{"formula": "amorphous oxide with a metal composition of In:Ga:Zn = 1:2:1", "case": "O atom (bonded to 2 In, 1 Ga and 1 Zn; 3.78 Å from the defect) at interstitial H (charge -1; as a hydroxyl; nearest metals Ga at 2.5 Å, Ga at 2.5 Å, Ga at 2.8 Å, In at 2.8 Å and In at 3.0 Å)", "xc": "r²SCAN", "remark": "not checked against measurements; a learned potential made the glass; it may ionize in a larger cell; metals trap two of the electrons, and in HSE06 such forms are almost never as stable as charge +1; includes a lasting rearrangement of the glass; without the cell's charged background, about 0.2 eV higher per unit of positive charge; with the core hole its sign may differ", "initial-state O 1s binding energy relative to the average for oxygen in the defect-free film [eV]": 0.58, "O 1s binding energy shift without final-state effects, relative to the same atom in the absence of the defect [eV]": 0.12}
{"formula": "bare tetragonal SrTiO3(001), TiO2-ended", "case": "ordered monolayer of the amine C8H19N (R-NH2 → RNH2*, R = octyl), surface density 3.3 molecules per nm², 1 in each cell", "xc": "optB88-vdW on rev-vdW-DF2 geometries", "remark": "not checked against measurements", "energy of reaction per attached molecule starting from the unfunctionalised substrate and the gas (negative if downhill) [eV]": -2.08}
{"formula": "α-quartz SiO₂(0001) with 9.7 geminal silanols per nm²", "case": "band of the symmetric C-H stretch of CH3 bonded to Si (3 modes per cell) at the reacting site after the step O-H* + SiMe3(NMe2) → O-SiMe3* + HNMe2, in-plane cell area of 1.4 nm²", "xc": "PBEsol", "remark": "not checked against measurements; the product may have lower forms; rough, from few k-points", "integrated IR absorption intensity per cell, summed over both in-plane polarisations [km/mol]": 2.4}
{"formula": "fluorinated wz-ZnO(101̄0), 11.9 F nm⁻²", "case": "ligand transfer F* + B(NMe2)3 → NMe2* + BF(NMe2)2, which hands NMe2 to a top Zn atom (originally bonded to 4 F and 1 O), surface area of 1.34 nm² per cell", "xc": "rev-vdW-DF2//r²SCAN+rVV10", "remark": "not checked against measurements; other bonds change too; the product has a lower form; the surface is metastable, as it has a lower form", "energy change of reaction, separated reactants to products after desorption [eV]": 0.13, "E_des of the gaseous product [eV]": 0.99}
{"formula": "monoclinic HfO2", "sg": "P21/c", "case": "Nb on Hf's site next to interstitial O, in its lowest form at each charge", "xc": "DD-r²SCAN", "remark": "not checked against measurements", "lowest principal elastic dipole moment at charge -1 and EF = Ev (positive sign: defect expands the lattice) [eV]": -7.0, "middle principal elastic dipole moment at charge -1, Fermi level at VBM (sign convention: positive expands the crystal) [eV]": -3.7, "largest principal value of the elastic dipole tensor in charge state -1 with the Fermi level at the VBM (positive for lattice expansion) [eV]": 5.4}
{"formula": "reaction Hf(MeCp)(NH)* → Hf(NH)* + (MeCp)* on Hf/N-terminated HfN(100)", "xc": "optB88-vdW//rev-vdW-DF2", "remark": "the same calculation in rev-vdW-DF2 missed its lab check; close to its periodic image, so may depend on the cell's size", "activation energy (Ea) relative to the adsorbed reactant state [eV]": 1.77}
{"formula": "a-In-Ga-O (cation ratio In:Ga = 2:1)", "case": "O atom (bonded to 4 In; 3.87 Å from the defect) at an O vacancy (charge 0; the missing O was bonded to 2 In and 1 Ga; nearest metals In at 1.6 Å, Ga at 1.7 Å, In at 2.6 Å, In at 3.3 Å and In at 3.6 Å)", "xc": "r²SCAN", "remark": "not checked against measurements; a learned potential made the glass; with the core hole its sign may differ", "initial-state O 1s binding energy relative to the average for oxygen in the defect-free film [eV]": -0.01, "O 1s binding energy shift without final-state effects, relative to the same atom in the absence of the defect [eV]": -0.06}
{"formula": "aluminum nitride (AlN)", "case": "Al-site Li (LiAl), charge state +1, total spin 3/2, approximate point group C3v", "xc": "HSE06", "total net spin on aluminum atoms [electrons]": 0.00, "total net spin on lithium atoms [electrons]": 0.13, "total net spin on nitrogen atoms [electrons]": 2.87}
{"formula": "zinc blende SiGe", "case": "P–F complex (P_Ge–Fᵢ), an ordered alloy, charge 0, C3v symmetry, local vibrational mode: the 3rd highest of 5, mostly of atoms other than the defect's F and P, 2-fold degenerate", "xc": "HSE06 at r²SCAN's lattice", "ω_harm (64-site cell, 1 k-point) [cm-1]": 431}
{"formula": "cobalt monosilicide (CoSi)", "sg": "P2₁3, #198", "case": "free-standing (100) nanofilm (thickness 1.75 nm), 32 at. layers, each face Co/Si-term. and cut 0.87 Å above next Co/Si layer, ordered F(ads) on top face, 5.2 at./nm², T = 300 K, I ∥ higher-conductance in-plane <100>", "xc": "PBEsol + non-self-consistent spin-orbit coupling on rescaled r²SCAN geometries", "remark": "not checked against measurements; functionals differ widely on its moments", "ballistic-limit G/W (chemical potential shift Δμ = -0.2 eV) [G₀/nm]": 5.61, "ballistic-limit G/W (chemical potential shift Δμ = -0.1 eV) [G₀/nm]": 4.32, "ballistic-limit G/W (chemical potential shift Δμ = +0.1 eV) [G₀/nm]": 4.42, "ballistic-limit G/W (chemical potential shift Δμ = +0.2 eV) [G₀/nm]": 4.39}
{"formula": "hydroxylated rutile SnO2(110), with 4.7 terminal OH and 4.7 bridging OH per nm²", "case": "ordered monolayer of the aminosilane C12H29NSi (O-H* + R-SiMe2(NMe2) → O-SiMe2R* + HNMe2, R = octyl), 3.11 molecules per nm², 2 per cell", "xc": "BEEF-vdW on rev-vdW-DF2 geometries", "remark": "not checked against measurements; sensitive to the slab's thickness", "energy of reaction per attached molecule starting from the unfunctionalised substrate and the gas (negative if downhill) [eV]": -0.38}
{"formula": "hydroxylated β-Ga₂O₃(010) surface with 5.8 terminal and 5.8 bridging OH groups per nm²", "case": "Ga atom (in C4H10GaO3; bonded to 2 C, and to 2 O of the surface) of the adsorbed product of the step O-GaEt2* + O3 → O-GaEt(CH2CH2-OOOH)* (earlier: GaEt3 binds at O-H and loses Et as C2H6), coverage 0.73 × 10¹⁴ cm⁻²", "xc": "r²SCAN on r²SCAN+rVV10 geometries", "remark": "the product may have lower forms", "atoms-in-molecules (AIM) charge on Ga in the ground state [e]": 1.50, "final-state Bader charge of Ga, including the core-hole charge [e]": 1.80, "increase in the adsorbate's Bader electron population with the core hole (an overestimate of the charge transfer)": 0.26}